First-principles data

r2SCAN meta-GGA predicts that Sn2TiMo2S10 (P-3m1) has a density of states within about 0.4 eV of the Fermi level of 0.330 states/eV per atom.
LDA (VWN) gives tetragonal IrNi$_{3}$Si$_{8}$ (P4/mmm, #123) a density of states within about 0.4 eV of the Fermi level of 0.204 states/eV per atom.
r2SCAN meta-GGA predicts that hexagonal Ge$_{3}$W$_{5}$ (P6$_{3}$/mcm, #193) (+1% biaxial strain in the (10-10) plane, other dimensions held) has a density of states within about 0.4 eV of the Fermi level of 0.669 states/eV per atom.
r2SCAN meta-GGA predicts that HfTaTi2O8 (Pmmm) has a density of states within about 0.4 eV of the Fermi level of 0.352 states/eV per atom, a spin polarisation near the Fermi level of 54.06 % and a largest spin moment on one atom of 0.481 μB.
DFT (PBE) predicts that tetragonal Mn$_{3}$Ni$_{8}$Pt (P4/mmm, #123) has a density of states within about 0.4 eV of the Fermi level of 1.002 states/eV per atom, a spin polarisation near the Fermi level of 0.15 % and a largest spin moment on one atom of 3.381 μB.
PBE+D3(BJ) gives trigonal NbSSe (P3m1, #156) (remark: doubtful) a density of states within about 0.4 eV of the Fermi level of 0.699 states/eV per atom.
r2SCAN meta-GGA gives trigonal Au$_{7}$Bi$_{3}$Pd$_{3}$Sn$_{2}$ (P3m1, #156) a density of states within about 0.4 eV of the Fermi level of 0.375 states/eV per atom.
DFT-LDA predicts that MgNi2O4 (Fd-3m) has a density of states within about 0.4 eV of the Fermi level of 0.603 states/eV per atom, a spin polarisation near the Fermi level of 73.30 % and a largest spin moment on one atom of 0.725 μB.
DFT (PBE) gives Fe2AsO5 (I41/amd) (on the lattice of Fe2PO5) (remark: doubtful) a density of states within about 0.4 eV of the Fermi level of 0.246 states/eV per atom.
RPBE gives CuPb4Se4S4 (R3m) a density of states within about 0.4 eV of the Fermi level of 0.610 states/eV per atom.
PBE+D4 gives trigonal Bi$_{3}$OTe$_{2}$ (P$\bar{3}$m1, #164) a density of states within about 0.4 eV of the Fermi level of 0.338 states/eV per atom.
DFT (PBE) gives hexagonal ordered Hf$_{0.5}$Zr$_{0.5}$NiAl (P$\bar{6}$2m, #189) a density of states within about 0.4 eV of the Fermi level of 0.522 states/eV per atom.
DFT (PBEsol) predicts that orthorhombic NiPdSi$_{2}$ (Pmm2, #25) (-1.5% uniaxial strain along [001]) has a density of states within about 0.4 eV of the Fermi level of 0.273 states/eV per atom, an energy relative to the unstrained cell of 2.448 meV/atom and a uniaxial stress, positive in tension of -4.238 GPa.
WC gives Si7C (C2/m) a density of states within about 0.4 eV of the Fermi level of 0.089 states/eV per atom.
DFT-LDA predicts that trigonal ordered PtS$_{0.5}$Se$_{1.5}$ (P$\bar{3}$m1, #164) (P-3m1 order with 12% unlike pairs) has a density of states within about 0.4 eV of the Fermi level of 0.240 states/eV per atom.
DFT-LDA predicts that monoclinic ordered Zr$_{0.5}$Ti$_{0.5}$SnS$_{4}$ (P2/m, #10) has a density of states within about 0.4 eV of the Fermi level of 0.205 states/eV per atom.